Computed values

Crystal & Symmetry & System & Functional & Remark & Result \\
\hline
LaY3O4F4 & I4mm & - & PBEsol & - & polycrystalline shear wave velocity 2.890 km/s; Θ$_D$ (elastic) 403.1 K \\
Pb-Sn compound Pb$_7$Sn$_3$ & C2/m, No. 12 & ε$_{biax}$ = +1% in the (001) plane & HSE06 & - & mean density of states in a window of roughly ±0.2 eV centred on E$_F$ 0.448 states/eV per atom; total energy per atom referenced to zero strain 1.459 meV/atom; average in-plane normal stress (+ tensile, − compressive) 0.805 GPa \\
Rb2PtC2 & P-3m1 & - & HSE06 & - & E$_f$ -0.1 eV/atom \\
Nb-Cu-Co compound NbCuCo$_4$ & F-43m, No. 216 & - & PBEsol & - & mean density of states in a window of roughly ±0.2 eV centred on E$_F$ 1.349 states/eV per atom; spin polarization near the Fermi level -54.42 %; polycrystalline shear modulus in the Voigt-Reuss-Hill approximation 98.84 GPa; modulus of elasticity (Hill average) 259.3 GPa; elastic stiffness coefficient c$_{11}$ 345.4 GPa; elastic stiffness coefficient c$_{12}$ 171.7 GPa \\
L12 MnNi$_3$ & Pm-3m, No. 221 & - & PET-OMat-S (machine-learned potential) & - & minimum optical phonon frequency ω$_{min}$ at the Γ point (imaginary modes negative) 211.3 cm^-1 \\
magnesium zirconium phosphide (MgZr$_3$P) & Pm-3m, No. 221 & - & HSE06 & - & theoretical band-gap energy 0.0 eV \\
magnesium arsenide (MgAs$_2$) & I4$_1$22, No. 98 & P = 1 GPa & r²SCAN & - & unit-cell parameter a 7.867 Å; cell parameter along the c axis 4.575 Å; crystal density 4.086 g/cm^3; mean nearest-neighbour distance 2.520 Å; d$_{min}$(As–first shell) 2.457 Å; first-shell As bond distance (max.) 2.645 Å \\
InVO$_4$-III & - & -1.6% [100] uniaxial strain & PET-OMat-S+D3(BJ) (machine-learned potential) & - & total energy per atom referenced to zero strain 1.560 meV/atom; uniaxial tensile stress (negative in compression) -2.175 GPa \\
Mg-Hf-Zr-Zn compound Mg$_2$HfZr$_7$Zn$_2$ & I4mm, No. 107 & - & r²SCAN & - & longitudinal sound speed in the polycrystalline material 4.617 km/s; polycrystalline shear wave velocity 2.526 km/s; Θ$_D$ (elastic) 300.3 K \\
Al-Sc-Zr compound AlScZr$_2$ & P4mm, No. 99 & - & MS0 & - & atomic volume 22 Å³/atom \\
platinum manganese selenide (PtMnSe$_4$) & P2/m, No. 10 & - & r2SCAN+rVV10 & not the ground state & magnetic moment per atom 0.5 μ_B/atom \\
Ca-Pd-Au compound Ca$_2$PdAu & Fm-3m, No. 225 & ε$_{biax}$ = -1% in the (110) plane & r²SCAN & - & crystal density 7.145 g/cm^3; mean nearest-neighbour distance 3.050 Å; d$_{min}$(Ca–first shell) 3.048 Å; first-shell Ca bond distance (max.) 3.093 Å; ε$_{zz}$ (z normal to the (110) plane) 0.918 % \\